DFT results

A neutral N interstitial (N_i) in W2B (I4/mcm) (B-rich chemical potentials, 24 atoms per supercell, biaxial ε_∥ = -2% in (001)) was studied in r²SCAN, where its formation energy equals 2.79 eV.
Within PBE, the MnP-type NiSi (001) surface (11.0-Å-thick slab) is found to have a vacuum work function of 4.30 eV. Experiment gives NiSi (Pnma) a work function of 4.84 eV.
Within HSE06, the ilmenite KSbO3 (11-20) surface (11.0-Å-thick slab) is found to have an ionization potential of 7.48 eV.
Neutral antisite Au on the In sublattice (AuIn) in AuAg9In2 (P4/mmm) (relative to the pure elements, supercell of 24 atoms) was studied in vdW-DF, where its formation energy equals -0.30 eV.
NiRuSi4 (P4/mmm) was studied in PBE, where its energy relative to the composition-weighted average of NiSi2 and RuSi2 in their Fm-3m forms equals -57.32 meV/atom.
the HfTa2C3 (001) surface (Immm) (14.4-Å-thick slab) was studied in r²SCAN, where its N(E) within ~0.2 eV of E_F equals 0.276 states/eV per atom.
Neutral antisite Se on the Sb sublattice (SeSb) (site 2 of 4) in Sb6SeTe8 (Cm) (30-site supercell) was studied in r2SCAN+D3(BJ), where its average outward relaxation of the first-neighbor shell around the defect equals 0.098 angstrom and its largest atomic shift in the host crystal equals 0.476 angstrom.
A neutral Ge vacancy (VGe) in IrPdGe (P4/nmm) (24-site supercell) was studied in PBEsol, where its N(E) within ~0.4 eV of E_F equals 0.808 states/eV per atom.
Within PBEsol, a neutral La vacancy in fcc La (Fm-3m) (36-atom cell, from the pure elements) is found to have a formation energy of 1.48 eV.
A (11-20) thin film of MgTe (t ≈ 9 Å, outermost Te atoms replaced with Se) was studied in PW91, where its conduction band minimum below the vacuum level equals 3.32 eV.
Within PBE, a neutral Sc vacancy (VSc) in O3-NaScO2 (relative to the pure elements, supercell of 28 atoms) is found to have a formation energy of 12.72 eV.
A substitutional P impurity at the C site (PC) (site 2 of 3) in Ti8C5 (R-3m) (sublattice concentration 1/10) was studied in PBEsol, where its lattice parameter a equals 6.186 angstrom, its c-axis length equals 14.81 angstrom, its average of the 6 shortest interatomic distances from the doping site equals 2.307 angstrom and its change in cell volume per atom equals 4.282 %.